DFT results

With G0W0@r2SCAN + r2SCAN relaxation energies, we obtain for Si_Hf in HfZrO4 (No. 4) (ordered alloy) (remark: a charge may not be stable; the host's gap may be too narrow; not converged with the cell's size; not checked against measurements) a (2−/−) level relative to the valence band maximum of 5.13 eV.
With DD-RSH-CAM, we obtain for Zn on B's site in h-BN (P63/mmc) (remark: this method missed its lab check) an acceptor ionization energy (−/0) of 2.58 eV and a (−/0) level's depth below the conduction band minimum of 4.15 eV.
With DD-r2SCAN, we obtain for O_i in monoclinic ZrO2 (No. 14) (lowest-energy configuration for each charge state) (remark: not checked against measurements) a (0/2+) level relative to the valence band maximum of 1.26 eV, a ∂(ε(+2/0) − E_VBM)/∂P of 1 meV/GPa and a d[EC − ε(+2/0)]/dP of 1 meV/GPa.
Calculations on intralayer interstitial Mo in free-standing monolayer MoTe2 (2H phase) with dielectric-dependent range-separated hybrid r2SCAN (remark: such values missed their lab check) yield a (0/+) level relative to the valence band maximum of 0.64 eV, a donor ionization energy (0/+) of 1.26 eV, a vacuum-referenced (+1/0) charge transition level of -4.75 eV, an acceptor ionization energy (−/0) of 1.49 eV, a (−/0) level's depth below the conduction band minimum of 0.42 eV and a vacuum-referenced (0/-1) charge transition level of -3.91 eV.
Calculations on a V-for-W substitution in 2% biaxially tensile-strained freestanding monolayer 2H-WS2 with dielectric-dependent range-separated hybrid r2SCAN (remark: such values missed their lab check) yield a (0/+) level relative to the valence band maximum of -0.01 eV, a donor ionization energy (0/+) of 2.43 eV, a vacuum-referenced (+1/0) charge transition level of -6.33 eV, an acceptor ionization energy (−/0) of 1.02 eV, a (−/0) level's depth below the conduction band minimum of 1.40 eV and a vacuum-referenced (0/-1) charge transition level of -5.30 eV.
Calculations on the (N_O + F_O) complex in polar orthorhombic HfO2 (No. 29) (lowest-energy configuration for each charge state) with HSE06 (remark: its two charges lie on unlike sites or axes; not checked against measurements) yield a (0/+) level relative to the valence band maximum of 1.75 eV, a ∂(ε(+1/0) − E_VBM)/∂P of -2 meV/GPa and a d[EC − ε(+1/0)]/dP of 11 meV/GPa.
Calculations on B_i in Si2ON2 (No. 36) with r2SCAN with HSE06 band edges (remark: a lower state may be missing; a charge may not be stable; an unsure finite-size correction; the carriers may be the host's own; the host's gap may be too narrow) yield a (3−/2−) level relative to the valence band maximum of 6.36 eV and a (3−/2−) level's depth below the conduction band minimum of 0.25 eV.
With DD-RSH-CAM, we obtain for H_i in cubic BAs (No. 216) (remark: not checked against measurements) a (0/+) level relative to the valence band maximum of 0.72 eV, a donor ionization energy (0/+) of 1.07 eV, an acceptor ionization energy (−/0) of 0.97 eV and a (−/0) level's depth below the conduction band minimum of 0.82 eV.
With HSE06, we obtain for C_i in zinc-blende SiGe (No. 216) (atomically ordered alloy, global-minimum geometry for each charge state q) (remark: not checked against measurements) an acceptor ionization energy (−/0) of 0.84 eV, a ∂(ε(0/-1) − E_VBM)/∂P of -6 meV/GPa and a d[EC − ε(0/-1)]/dP of -12 meV/GPa.
Calculations on Te_W point defect in suspended monolayer 2H-WTe2 with r2SCAN+rVV10 with spin–orbit coupling (remark: such values missed their lab check) yield a (0/+) level relative to the valence band maximum of -0.17 eV, a donor ionization energy (0/+) of 1.02 eV, a vacuum-referenced (+1/0) charge transition level of -4.76 eV, an acceptor ionization energy (−/0) of 0.55 eV, a (−/0) level's depth below the conduction band minimum of 0.30 eV and a vacuum-referenced (0/-1) charge transition level of -4.04 eV.
With r2SCAN+rVV10 with spin–orbit coupling, we obtain for an adatom of H on the S face on free-standing monolayer MoSSe (Janus 2H) (remark: such values missed their lab check) a (0/+) level relative to the valence band maximum of 1.06 eV, a donor ionization energy (0/+) of 0.54 eV, a vacuum-referenced (+1/0) charge transition level of -4.76 eV, an acceptor ionization energy (−/0) of 1.75 eV, a (−/0) level's depth below the conduction band minimum of -0.15 eV and a vacuum-referenced (0/-1) charge transition level of -4.06 eV.
With r2SCAN with HSE06 band edges, we obtain for Cd on Ge's site in GeSi3 (P-4m2) (an ordered alloy) (remark: a charge may not be stable; this method missed its lab check) a (2−/−) level relative to the valence band maximum of 0.80 eV and a (2−/−) level's depth below the conduction band minimum of 0.12 eV.
With DD-RSH-CAM, we obtain for interstitial Cr in ceria (CeO2) (Fm-3m) (remark: a lower state may be missing; less sure for a partly filled d or f shell; r2SCAN misplaces the host's 4f levels; a charge may not be stable; an unsure finite-size correction; this method missed its lab check) a (5+/6+) level relative to the valence band maximum of 0.10 eV and a (5+/6+) level's depth below the conduction band minimum of 5.04 eV.
Calculations on Zn_Si in beta-Si3N4 (No. 176) (M_tot = 1 μ_B at q = -1, M_tot = 0 μ_B at q = -2) with r²SCAN (remark: this method missed its lab check) yield a (2−/−) level relative to the valence band maximum of 1.00 eV and a (2−/−) level's depth below the conduction band minimum of 3.98 eV.
Calculations on O-site S in free-standing SnO single layer with rev-vdW-DF2 (remark: such values missed their lab check) yield a (0/+) level relative to the valence band maximum of -0.30 eV, a donor ionization energy (0/+) of 3.35 eV, a vacuum-referenced (+1/0) charge transition level of -5.88 eV, an acceptor ionization energy (−/0) of 2.77 eV, a (−/0) level's depth below the conduction band minimum of 0.27 eV and a vacuum-referenced (0/-1) charge transition level of -2.81 eV.
Calculations on Bi on W's site in free-standing monolayer 2H-WSe2 with r2SCAN+rVV10 (remark: such values missed their lab check) yield a (2−/−) level relative to the valence band maximum of 1.95 eV, a (2−/−) level's depth below the conduction band minimum of -0.25 eV and a vacuum-referenced (-1/-2) charge transition level of -3.40 eV.
With HSE06, we obtain for C on O's site in rhombohedral YOF (R-3m) (remark: the host's gap may be too narrow) a (2+/4+) level relative to the valence band maximum of 2.91 eV, a (2+/4+) level's depth below the conduction band minimum of 3.72 eV, a (+/2+) level relative to the valence band maximum of 3.33 eV, a (+/2+) level's depth below the conduction band minimum of 3.30 eV, a (−/+) level relative to the valence band maximum of 3.68 eV and a (−/+) level's depth below the conduction band minimum of 2.94 eV.
With r2SCAN+rVV10 with HSE06 band edges + a hydrogenic model with r2SCAN's band mass, we obtain for Cu_i in Ge4Se3S (No. 2) (ordered alloy) (remark: a lower state may be missing; less sure for a partly filled d or f shell) a (0/+) level relative to the valence band maximum of 1.44 eV and a donor ionization energy (0/+) of 0.01 eV.
With HSE06, we obtain for interstitial B in zinc-blende AlP (F-43m) (remark: a lower state may be missing; a charge may not be stable; this method missed its lab check) a (2+/3+) level relative to the valence band maximum of 0.48 eV, a (2+/3+) level's depth below the conduction band minimum of 1.80 eV, a (+/2+) level relative to the valence band maximum of 0.62 eV and a (+/2+) level's depth below the conduction band minimum of 1.67 eV.
Calculations on a single aluminum atom adsorbed on a suspended InSe monolayer with dielectric-dependent range-separated hybrid r2SCAN (remark: a shallow level, mostly set by the cell's size; depends on the cell's size; the same atoms are lower as another defect; such values missed their lab check) yield a (0/+) level relative to the valence band maximum of 2.45 eV, a donor ionization energy (0/+) of 0.73 eV and a vacuum-referenced (+1/0) charge transition level of -4.50 eV.
Calculations on Mo_i in Pb2ZrTiO6 (No. 160) with HSE06 (remark: a lower state may be missing; less sure for a partly filled d or f shell; an unsure finite-size correction; the host's gap is unsure; this method missed its lab check) yield a (4+/6+) level relative to the valence band maximum of 1.58 eV and a (4+/6+) level's depth below the conduction band minimum of 2.35 eV.
Calculations on Sr on Si's site in 3C-SiC (F-43m) with HSE06 yield a (+/2+) level relative to the valence band maximum of 0.46 eV, a (+/2+) level's depth below the conduction band minimum of 1.77 eV, a (0/+) level relative to the valence band maximum of 0.89 eV, a donor ionization energy (0/+) of 1.34 eV, an acceptor ionization energy (−/0) of 1.59 eV and a (−/0) level's depth below the conduction band minimum of 0.63 eV.
With DD-r2SCAN, we obtain for P_O in bixbyite In2O3 (M_tot = 1 μ_B at q = +4, M_tot = 0 μ_B at q = +3) (remark: it has rearranged away from the named sites; one charge is never the lowest (negative U)) a (3+/4+) level relative to the valence band maximum of 1.91 eV and a (3+/4+) level's depth below the conduction band minimum of 1.61 eV.
With HSE06, we obtain for N_Ga in alpha-GaN (M_tot = 1 μ_B at q = -1, M_tot = 2 μ_B at q = -2) (remark: the spin is unsure) a (2−/−) level relative to the valence band maximum of 2.67 eV and a (2−/−) level's depth below the conduction band minimum of 0.55 eV.
Calculations on Re_Al in wurtzite AlN (No. 186) (lowest-energy configuration for each charge state) with DD-r2SCAN (remark: not checked against measurements) yield a (0/+) level relative to the valence band maximum of 3.74 eV, a ∂(ε(+1/0) − E_VBM)/∂P of 1 meV/GPa and a d[EC − ε(+1/0)]/dP of 43 meV/GPa.
With r2SCAN with HSE06 band edges + a hydrogenic model with r2SCAN's band mass, we obtain for Si_In in InAl7N8 (No. 8) (ordered alloy) (remark: the host's gap may be too narrow; this method missed its lab check) a (0/+) level relative to the valence band maximum of 4.48 eV and a donor ionization energy (0/+) of 0.05 eV.
Calculations on Nb_Mo in 2H-MoSe2 with DD-RSH-CAM (remark: may be too deep; less sure for a partly filled d or f shell; this method missed its lab check) yield an acceptor ionization energy (−/0) of 0.20 eV and a (−/0) level's depth below the conduction band minimum of 1.19 eV.
Calculations on Pt_Si in alpha-quartz SiO2 (M_tot = 1 μ_B at q = +1, M_tot = 2 μ_B at q = 0) with HSE06 (remark: the spin is unsure) yield a (0/+) level relative to the valence band maximum of 1.44 eV and a donor ionization energy (0/+) of 6.38 eV.
Calculations on Ni adsorbed on free-standing monolayer 1T-HfSe2 with dielectric-dependent range-separated hybrid r2SCAN (remark: depends on the cell's size; the same atoms are lower as another defect; a charge is only barely stable; such values missed their lab check) yield a (+/2+) level relative to the valence band maximum of 0.01 eV, a (+/2+) level's depth below the conduction band minimum of 2.04 eV and a vacuum-referenced (+2/+1) charge transition level of -6.48 eV.
With DD-RSH-CAM, we obtain for N_S in rhombohedral MoS2 (substitutional site 3a, coordination number 3 with Mo ligands, mean bond length at the site 2.40 Å) (remark: may be too deep; this method missed its lab check) an acceptor ionization energy (−/0) of 0.37 eV and a (−/0) level's depth below the conduction band minimum of 1.01 eV.
Calculations on Re_Ga in monoclinic Ga2O3 (4i lattice site, nearest-neighbour shell of 6 O atoms, mean separation 2.00 Å) with r2SCAN with HSE06 band edges (remark: spin-orbit coupling matters here, and is left out; less sure for a partly filled d or f shell; the host's gap may be too narrow) yield a (+/2+) level relative to the valence band maximum of 1.81 eV and a (+/2+) level's depth below the conduction band minimum of 2.38 eV.
Calculations on Bi_In in ZnInGaO4 (No. 160) with HSE06 (remark: spin-orbit coupling matters here, and is left out; the host's gap may be too narrow) yield a (0/2+) level relative to the valence band maximum of 1.60 eV and a (0/2+) level's depth below the conduction band minimum of 1.44 eV.